When CaLaNiCu [Amm2] is calculated with HSE06, the volume is 23.8 Å^3/atom.

We ran r²SCAN on tetragonal Zr2CP [P4/mmm, tetragonal] and found that its near-Fermi-level density of states (DOS, window half-width ≈ 0.4 eV) is 0.304 states/eV per atom, its Hill-averaged shear modulus G_H is 120.4 GPa, its aggregate Young's modulus Y (VRH) is 293.4 GPa, its maximum zone-centre vibrational frequency of the computational cell is 436.5 cm^-1, its excess enthalpy over a mechanical mixture of Fm-3m ZrC and Fm-3m ZrP is 255.9 meV per atom and its polycrystalline Poisson's ratio ν (Hill average) is 0.218.

When hexagonal IrRhZn4Si2 [P-6m2, hexagonal] is calculated with HSE06 (remark: doubtful: it includes the strain energy of another functional's geometry), the ΔH_f is -0.52 eV/atom.

We ran r²SCAN on rhombohedral V2In2N [R-3m, rhombohedral] and found that its mass density is 7.298 g/cc, its mean distance to the closest neighbouring atom is 2.338 Å and its avg. NN distance at the V site (3 neighbors) is 2.016 Å.

When orthorhombic ordered Mg0.75Zn0.25O [Cmmm, orthorhombic] (under biaxial strain of -2% in the (001) plane) is calculated with PET-MAD-S 1.6 (machine-learned potential), the average lattice thermal conductivity at 300 K is 22.63 W m-1 K-1 and the average κ_L at 300 K (isotopically pure) is 23.86 W m-1 K-1.

When cubic Ni2AlSi [Fm-3m, cubic] is calculated with SevenNet-l3i5 (machine-learned potential), the volume is 11.5 Å^3/atom.

When NbRhPb [F-43m] is calculated with PBEsol, the compression modulus is 161 GPa.

When half-Heusler LiCdP [F-43m, cubic] is calculated with PBEsol on HSE06 bands + spin-orbit coupling, the isotropic average of the electron mobility at T = 300 K is 1228 cm²/Vs and the direction-averaged hole drift mobility at 300 K is 125.7 cm²/Vs.

When trigonal CdPbTeO6 [P312, trigonal] (lattice parameters set to CdSnTeO6 values) is calculated with HSE06 (remark: without LO-TO splitting), the highest-frequency Γ mode without LO–TO splitting is 721 cm^-1.

We ran optB88-vdW on tetragonal AlTaGe [P4/nmm, tetragonal] (remark: doubtful: it includes the strain energy of another functional's geometry) and found that its ΔH_f is -0.18 eV/atom.

We ran PBEsol on tetragonal AcAgOS [P4/nmm, tetragonal] and found that its orientationally averaged effective hole mass (harmonic average) is 0.470 mₑ, its Hill-averaged shear modulus G_H is 38.76 GPa, its aggregate Young's modulus Y (VRH) is 100.0 GPa, its second-order elastic constant C11 is 156.2 GPa and its second-order elastic constant C12 is 51.00 GPa.

When monoclinic RbCdIrI4Cl2 [C2, monoclinic] is calculated with PET-MAD-S 1.6 (machine-learned potential), the compression modulus is 15 GPa.